Calculated properties

compound & symmetry & functional & result \\
\hline
orthorhombic SrPdCuZn$_{2}$ & Imm2, No. 44 & r²SCAN & mean Bader basin volume (Sr) 18.6 Å³; mean Bader basin volume (Pd) 24.2 Å³; mean Bader basin volume (Cu) 17.5 Å³; mean Bader basin volume (Zn) 18.0 Å³ \\
hexagonal Cr$_{3}$GeC$_{2}$ & P6$_{3}$/mmc, No. 194 & r²SCAN & unscreened plasma energy of free electrons 3.51 eV; least unscreened plasma energy over polarisations 2.70 eV; lowest plasmon 12.67 eV; sunlight absorbed by an opaque piece 45 %; daylight through a 10 nm film 25 %; width of hyperbolic range 0.00 eV \\
rhombohedral Ca$_{2}$Pd$_{3}$As & R$\bar{3}$m, No. 166 & r²SCAN & width of hyperbolic range 0.00 eV; mean interband ε2 from 800 to 2500 nm 37 \\
monoclinic Sc$_{6}$AsP$_{3}$S$_{2}$ & C2/m, No. 12 & r²SCAN & bulk modulus 101 GPa \\
monoclinic Gd$_{5}$Ir$_{2}$ & C2/c, No. 15 & r²SCAN & mean Bader basin volume (Gd) 23.3 Å³; mean Bader basin volume (Ir) 36.3 Å³ \\
hexagonal Hf$_{6}$PtBi$_{2}$ & P$\bar{6}$2m, No. 189 & r²SCAN & elastic constant (C11) 207 GPa; elastic constant (C12) 101 GPa; elastic constant (C13) 86.3 GPa; elastic constant (C33) 180 GPa; elastic constant (C44) 77.5 GPa \\
cubic MnCoNiSb & F$\bar{4}$3m, No. 216 & r²SCAN & site moments (Mn) 3.83 μB; site moments (Co) 1.61 μB; site moments (Ni) 0.55 μB; site moments (Sb) 0.05 μB \\
tetragonal MgPt$_{2}$Ag & P4/mmm, No. 123 & r²SCAN & colour CIELAB (L*) 79; colour CIELAB (a*) 2; colour CIELAB (b*) 2; colour CIELAB (C*) 3 \\
SrPbHg2F8 & I-4m2 & r²SCAN & electron mass (in the ab plane) 2.4 m_e; electron mass (along c) 1.8 m_e \\
Pd2AgAs & P4/mmm & r²SCAN & mean Bader charge (Pd) -0.11 e; mean Bader charge (Ag) 0.08 e; mean Bader charge (As) 0.14 e \\
Rh3Pt3Zn2 & Pmmm & r²SCAN & unscreened plasma energy of free electrons 5.54 eV; least unscreened plasma energy over polarisations 5.02 eV; lowest plasmon 20.32 eV; plasmonic quality −ε1/ε2 at 633 nm 1.1; sunlight absorbed by an opaque piece 25 %; daylight through a 10 nm film 21 % \\
monoclinic C$_{12}$H$_{11}$ClO & Cc, No. 9 & r²SCAN+rVV10 & elastic constant (C11) 24.6 GPa; elastic constant (C12) 7.2 GPa; elastic constant (C13) 9.4 GPa; elastic constant (C22) 35.7 GPa; elastic constant (C23) 5.1 GPa; elastic constant (C33) 18.1 GPa \\